Computed values

1. gas-phase electron-impact dissociative ionization XeF + e⁻ → Xe⁺ + F + 2e⁻: r²SCAN-D4//ωB97X-D3(BJ) (remark: not checked against measurements) thermochemical onset at 0 K 12.57 eV
2. CN/Pt(111) adsorption system: optB88-vdW//rev-vdW-DF2 (remark: the same calculation in rev-vdW-DF2 missed its lab check) reaction energy to form it from the gases CH4, NH3 and H2 2.63 eV